We ran PBEsol+DMFT on an orthorhombic CoGeMn(010) slab (5.6 Å film) and found that its largest persistent d-electron local moment in the paramagnet is 3.689 μ_B and its largest instantaneous d-shell magnetic moment is 3.809 μ_B.
We ran DFT-PBEsol on an Al2CuSc3(101) slab (space group P4/mmm) (9.2 Å film) and found that its N(E) within ~0.2 eV of E_F is 0.758 states/eV per atom.
When Ag5Te2S (space group C2/c) is calculated with WC, the calculated band gap E_g is 0.00 eV.
We ran DFT (r2SCAN) on CaF4Mg (space group P4/mmm) and found that its V/N is 11.7 Å³ per atom.
We ran hybrid DFT (HSE06) on I at the Br position (IBr) (site 1 of 3) in Br9Nb2S4Tl5 (space group Immm) (5.56% I) and found that its cell parameter a is 7.421 Å, its cell length b is 10.31 Å, its cell parameter along the c axis is 16.36 Å, its mean distance between the dopant and its 6 nearest neighbours is 3.733 Å and its relative change in volume per atom is 1.200 %.
We ran vdW-DF-cx on a Ca2IrMg3(10-10) slab (space group P6_3/mmc) (15.3 Å film) and found that its work function Φ is 2.02 eV.
When a SbSe8V4(001) slab (space group F-43m) (5.1 Å film) is calculated with hybrid DFT (HSE06), the calculated band gap E_g is 0.00 eV.
We ran HISS on a B2Ta(100) slab (space group I4_1/amd) (9.5 Å film) (remark: doubtful: it includes the strain energy of another functional's geometry) and found that its surface energy per unit area is 2.71 J/m².
When a neutral Zn-site vacancy (VZn) (site 5 of 5) in Hg2Se2Te5Zn5 (space group P1) (28-atom cell) is calculated with DFT-PBEsol, the calculated largest energy gap near the Fermi level is 0.578 eV and the calculated highest occupied to lowest unoccupied eigenvalue gap is 0.000 eV.
We ran DFT (r2SCAN) on neutral Ru on the Si site (RuSi) in Ru2Si (space group C2/m) (36-atom cell) and found that its mean outward relaxation of the nearest neighbours around the defect is 0.013 Å and its maximum host-atom displacement Δr_max is 0.149 Å.
We ran r2SCAN-L on a two-dimensional crystal of F2O6P2Zr (space group P-3m1) (1 layer) and found that its conduction band minimum below the vacuum level is 3.44 eV.
When Ag4Cu2FePd2 (space group Cm) is calculated with DFT-PBEsol, the V/N is 14.5 Å³ per atom.
When Hg substituting for In (site 1 of 4) in In4Ga4Se7Te (space group Pm) (1 in 8) is calculated with r2SCAN+D3(BJ), the cell parameter a is 6.838 Å, the cell length b is 3.943 Å, the cell parameter along the c axis is 16.38 Å, the mean distance between the dopant and its 4 nearest neighbours is 2.662 Å and the relative change in volume per atom is -0.840 %.
We ran DFT-PBEsol on Al4AsInN4 (space group I-4) and found that its directionally averaged hole effective mass (harmonic mean) is 1.877 mₑ.
When a NiSiTa(10-10) slab (space group P-62m) (5.3 Å film) is calculated with BEEF-vdW, the N(E) within ~0.2 eV of E_F is 0.945 states/eV per atom.
When SrCa2Mg9 (space group R-3m) is calculated with WC, the N(E) within ~0.4 eV of E_F is 0.615 states/eV per atom.